Calculations on the Se_O defect (4-fold site) in orthorhombic CaGeO₃ perovskite (substitution level 1/24) with MACE-MPA-0 (machine-learned potential) yield a substitutional energy of 5.70 eV. Calculations on the Ir_Pt defect (site 1 of 3) in Pt1 S1 [P4₂/m] (substitution level 1/16) with r2SCAN meta-GGA yield a substitutional energy of 1.44 eV. With r2SCAN+rVV10, we obtain for the P_B defect in B1 Pt6 Sb1 Sr2 [R3̄m] (substitution level 1/4) a substitutional energy of 0.30 eV. Calculations on the Cu_Pd defect in In1 Pd4 Sr1 [F4̄3m] (substitution level 1/16) with r2SCAN meta-GGA yield a substitutional energy of 0.29 eV.